Computed values

PBEsol gives a N atom occupying a S lattice site (N_S) (next to 3 Cu and 1 Ge) in Cu2GeS3 (space group Imm2) (site fraction 1/15) a near-Fermi-level density of states (DOS, window half-width ≈ 0.4 eV) of 0.220 states/eV per atom. r2SCAN predicts that the (010) face of Ba6PtS5 (space group C2/m) (thickness t = 20.1 Å) has an ionization potential (IP) of 4.07 eV. r²SCAN+rVV10 predicts that a neutral vacancy on the F sublattice (v_F) (next to 1 V) in Rb2VF4 (space group I4/mmm) (28 atoms per supercell) has a net spin magnetic moment per cell of 1 Bohr magnetons and a largest atomic spin magnetic moment of 2.492 Bohr magnetons. PBEsol predicts that a neutral vacancy on the Cu sublattice (V_Cu) (site 4 of 4) in PtPd2Cu9 (space group P4/mmm) (48-atom host supercell, chemical potentials taken from the elemental phases) has an E_f of 1.47 eV. r²SCAN+rVV10 gives a freestanding sheet of ZrTi2Sn2Se10 a conduction band minimum below the vacuum level of 5.45 eV. r2SCAN gives an As atom occupying a Se lattice site (As_Se) (site 3 of 3) in K2TeSe3 (space group P2_1/c) (site fraction 1/12) (remark: doubtful) a net spin magnetic moment per cell of 0.500 Bohr magnetons and a largest atomic spin magnetic moment of 0.135 Bohr magnetons. HSE06 predicts that the (110) face of L-Mg2NF (thickness t = 5.9 Å) has a calculated smallest valence-to-conduction band gap at the same k-point of 1.873 eV. N12 predicts that the (10-10) face of D019 MoIr3 (thickness t = 14.2 Å) (remark: doubtful: it includes the strain energy of another functional's geometry) has a surface energy of 3.16 J m-2. HSE06 predicts that Zr2VN2 (space group C2/m) (remark: doubtful: it includes the strain energy of another functional's geometry) has an enthalpy of formation of -1.48 eV per atom. HSE06 gives the (001) face of YSc2N3 (space group P4/nmm) (thickness t = 13.8 Å) a mean NN distance of 2.226 Å, a film thickness t from the outermost nuclear positions of 11.24 Å and a separation of the closest pair of atoms of 2.206 Å. HSE06 gives a neutral F vacancy (next to 1 Ca, 8 F, 1 Na and 2 Y) in NaCaYF6 (space group P3) (27-atom cell) a mean radial displacement of the defect's first coordination shell (positive outward) of -0.008 Å and a maximum displacement of a host atom from its unrelaxed position of 0.054 Å. PBEsol predicts that a Ni atom occupying a Ti lattice site (Ni_Ti) in C54 TiSi2 (space group Fddd) (site fraction 1/12) has a near-Fermi-level density of states (DOS, window half-width ≈ 0.4 eV) of 0.378 states/eV per atom. r²SCAN+D3(BJ) predicts that monoclinic InVO4 (space group C2/m) has an enthalpy of formation of -2.26 eV per atom. r2SCAN gives a neutral vacancy on the As sublattice (V_As) (site 5 of 5) in In7GaAs5Sb3 (space group Pm) (32 atoms per supercell) a mean radial displacement of the defect's first coordination shell (positive outward) of -0.221 Å and a maximum displacement of a host atom from its unrelaxed position of 1.076 Å. PET-OMat-S (machine-learned potential) gives a neutral Al-on-Rh antisite in TaRh2Al (space group I4/mmm) (32-atom cell, from the pure elements) an E_f of 1.47 eV. LC-ωPBE gives a neutral Rb interstitial in Rb2LiTiCl6 (space group P-3m1) (30-atom cell) a calculated E_LUMO − E_HOMO of 1.134 eV, a net spin magnetic moment per cell of 4 Bohr magnetons and a largest atomic spin magnetic moment of 1.233 Bohr magnetons.